Simulation summary

Formula, Symmetry, System, Functional, Remark, Result
Ge6SiTe7, R-3, -, r²SCAN+rVV10, -, formation enthalpy -0.04 eV per atom
MgCa3Se4, Cmmm, -, r²SCAN+rVV10, -, crystallographic density D_x 3.92 g/cm^3; energy above the lowest-energy combination of other phases 28 meV per atom; cohesive energy (E_coh) 4.50 eV per atom
RbZnP, P63/mmc, (11-23) surface, r2SCAN, -, surface energy γ 0.44 J m⁻²
PtSiS, P213, -, PBEsol, -, magnetic moment per atom 0.00 μ_B/atom
Zn2Al, P-3m1, face: (0 0 1), r²SCAN+rVV10, 58% if the elements aren't told apart, surface area fraction of the dominant form on the equilibrium crystal shape 38 %
Sr7Na2O8, P-3m1, -, r²SCAN+rVV10, -, magnetic moment per atom 0.00 μ_B/atom
Al3O5H, C2, -, r2SCAN, -, formation enthalpy -2.92 eV per atom
Nd2Ir2O7, Imm2, -, r2SCAN, -, formation enthalpy -2.15 eV per atom